DFT results

Pd monomer at an A step (square microfacet) on Cu(111); transition-state theory on PBEsol with r2SCAN+rVV10's prefactor (remark: the same calculation in r2SCAN+rVV10 missed its lab check on barriers); hopping rate per path along the step edge, at its foot, at 25 °C: 560000 s⁻¹; hopping rate per path along the step edge, at its foot, at 100 °C: 1.3e+07 s⁻¹; hopping rate per path along the step edge, at its foot, at 250 °C: 4.5e+08 s⁻¹; hopping rate per path along the step edge, at its foot, at 400 °C: 3.2e+09 s⁻¹
the aqueous equilibrium [Hf(C5H7O2)(OH)(H2O)4]²⁺ + C5H8O2 ⇌ [Hf(C5H7O2)2(H2O)4]²⁺ + H2O, ligand, in any protonation state: acetylacetonate; ωB97M-V/SMD//B3LYP-D4 with 12 explicit outer waters (remark: not checked against measurements, and ωB97M-V/SMD's mean absolute error on binding constants is 2.5 log units); log10(K_eq) at T = 25 °C: 2.9; standard reaction Gibbs energy at 25 °C: -16.3 kJ/mol
α-Al2O3 (R-3c, no. 167), La-Cu pair (La_Al–Cu_i), charge 0, spin 1/2, about C1 symmetry, nucleus: Al with 6 O at 1.77 to 2.11 Å, 4.08 Å from the atom with the most spin; r2SCAN on HSE06 geometries (remark: this charge is never the stable one; the isotropic part lacks core polarization); ²⁷Al isotropic hyperfine coupling constant: 33.2 MHz; ²⁷Al anisotropic hyperfine constant b (A∥ = a + 2b): 1.54 MHz
Rh(hfac)(CO)2(ads) → Rh(CF3C(O)CC(CF3)O)(CO)2(ads) + H(ads) on Rh(211) bearing 5.6 Al atoms per square nanometre, 1.78 nm² cell, hfac: hexafluoroacetylacetonate; harmonic transition-state theory on optB88-vdW//rev-vdW-DF2 (remark: the same calculation in rev-vdW-DF2 missed its lab check on clean surfaces' barriers; the barrier may be too low, as DFT didn't follow the whole path; may be too fast, as any rise to the separated fragments isn't counted); reactive sticking coefficient at 300 °C (log10): 0.0
monoclinic HfO2 (P2_1/c, no. 14), In-N pair (In_Hf–N_O), charge -1, spin 1/2, on the O site with 3 Hf at a mean 2.08 Å, about C1 symmetry, nucleus: O with 3 Hf at 2.04 to 2.15 Å, 2.77 Å from the atom with the most spin; DD-PBE0 on HSE06 geometries (remark: this charge is never the stable one); isotropic hyperfine interaction with the oxygen-17 nucleus: -12.7 MHz; A_dip(¹⁷O) (A∥ = A_iso + 2A_dip): -5.74 MHz; ¹⁷O nuclear quadrupole coupling e²Qq/h: 0.95 MHz; Voronoi spin population of the atom: 0.034 electrons
OH-on-Te defect in unsupported monolayer GaTe; HSE06 (remark: such values missed their lab check); (0/+1) defect level above the top of the valence band: 1.10 eV; (0/+1) defect level below the bottom of the conduction band: 1.07 eV; vacuum-referenced (+1/0) charge transition level: -4.63 eV; (−1/0) defect level above the top of the valence band: 1.40 eV; (−1/0) defect level below the bottom of the conduction band: 0.77 eV; vacuum-referenced (0/-1) charge transition level: -4.32 eV
H3PO4-mediated Ge–Si bond hydrolysis in Ge(SiH3)3–SiH3 (SiGe cluster model) in water, explicit solvation by 3 extra waters, 1 molar etchant, direct channel, not via an adduct; PBE0-D3(BJ)/SMD//B3LYP-D4 (remark: this method missed its lab check; ωB97M-V's barriers for Ge and SiGe are far above those from measured etch rates); activation free energy at 25 °C (largest rise from the reactants or any earlier minimum): 199.8 kJ/mol; lg(k/s⁻¹) per bond from Eyring theory at 25 °C and c(etchant) = 1 mol/L: -22.2
TS1 of aqueous Si-N bond scission by H2O in the SiN cluster model Si(OH)3-NHSiH3, 4 further explicit waters, in pure water, associative path; at this point: Si-O forms; ωB97M-V/SMD//B3LYP-D4; Wiberg index of the scissile Si–N bond to the leaving group: 0.45; IAO charge on the central Si atom: 1.83 e; partial charge on the leaving nitrogen from intrinsic atomic orbital analysis: -0.94 e; WBI of the forming Si–O bond: 0.22
cubic Y2O3 (Ia-3, no. 206), Ge-H pair (Ge_Y–H_i), charge +2, C1 symmetry, local vibrational mode: the highest of 3 found about its light atoms, mainly a stretch of O-H; RPBE at r2SCAN's lattice (remark: rough, as the stretch pulls hard on its neighbours); harmonic wavenumber: 3205 cm^-1
4H-SiC (P6_3mc, no. 186), vacancy-H pair (V_Si–H_i), Si_k site, net magnetic moment 1 μB when the charge is -2 and 0 μB when it is -3; HISS (remark: such values missed their lab check); ΔE_rel at q = -2, initial geometry q = -3: 0.46 eV; Huang–Rhys factor in charge state -2, starting from the geometry of charge state -3: 6.1; effective vibrational energy ħΩ of the charge -2 state along the -2/-3 configuration coordinate: 69 meV; ΔE_rel at q = -3, initial geometry q = -2: 0.48 eV; Huang–Rhys factor in charge state -3, starting from the geometry of charge state -2: 6.1; effective vibrational energy ħΩ of the charge -3 state along the -2/-3 configuration coordinate: 73 meV
Mo (Im-3m, no. 229), interstitial-substitutional N-S pair (S on the Mo site), 108-site supercell, pair distance 3.66 Å, no shared host neighbors, N coordinated to 4 Mo; r²SCAN; distance of the sulfur atom from its nominal lattice position: 0.31 Å
ordered Hf0.5Zr0.5O2 (Pc, no. 7), Sr-vacancy pair (Sr_Hf–V_O), alloy with ordered site occupancies, energetically preferred defect structure taken separately for each charge; DD-r2SCAN (remark: not checked against measurements); (−1/0) defect level above the top of the valence band: 4.57 eV; ∂(ε(0/-1) − E_VBM)/∂P: 4 meV/GPa; linear pressure coefficient of E_CBM − ε(0/-1): 10 meV/GPa
amorphous In-Ga-Zn oxide (In:Ga:Zn = 2:3:1), O atom (bonded to 1 In, 1 Ga and 1 Zn; to 1 In, 1 Ga and 2 Zn without the defect; 2.39 Å from the defect) at interstitial H (charge -1; as a hydroxyl; nearest metals Zn at 2.3 Å, Zn at 2.4 Å, Ga at 2.5 Å, Ga at 2.6 Å and Zn at 2.7 Å); LAK on r2SCAN geometries (remark: such values missed their lab check; a learned potential made the glass; metals trap two of the electrons, and in HSE06 such forms are almost never as stable as charge +1); ¹⁷O quadrupole coupling constant (C_Q): 5.08 MHz
the reaction Ni(CH2CHCH2)(Cp)* → Ni(CH2CHCH2)* + (Cp)* on Ni/Si-terminated NiSi(111) precovered with 4.3 I per nm², 1.16 nm² cell; harmonic transition-state theory on r2SCAN+rVV10//rev-vdW-DF2 (remark: the same calculation in rev-vdW-DF2 missed its lab check on clean surfaces' barriers; the layer rearranges into a higher form than its reference, and a lower one may exist; DFT didn't follow the whole path; may be too fast, as any rise to the separated fragments isn't counted); log10 k_fwd (s⁻¹) at 200 °C: 5.4; log10 k_fwd (s⁻¹) at 300 °C: 6.8; log10 k_fwd (s⁻¹) at 400 °C: 7.8
pristine Al(111), ordered monolayer of the sulfonic acid C8H18O3S (R-SO3H → RSO3* + ½ H2, R = octyl), packing density 3.63 molecules/nm², 1 per supercell; BEEF-vdW on rev-vdW-DF2 geometries (remark: not checked against measurements); work function of the unfunctionalized surface: 4.28 eV
amorphous Ga-Zn oxide (Ga:Zn = 1:1), O atom (bonded to 1 Ga and 3 Zn; 2.97 Å from the defect) at interstitial H (charge -1; as H on metal; nearest metals Zn at 1.6 Å, Zn at 1.8 Å, Ga at 2.8 Å, Zn at 2.9 Å and Zn at 2.9 Å); r²SCAN (remark: not checked against measurements; a learned potential made the glass; usually not the lowest form at this charge; without the cell's charged background, about 0.2 eV higher per unit of positive charge; with the core hole its sign may differ); O 1s BE shift (initial state only) vs. mean O BE of the defect-free film: -0.09 eV; initial-state O 1s core-level binding energy shift relative to the same atom in the defect-free structure: -0.38 eV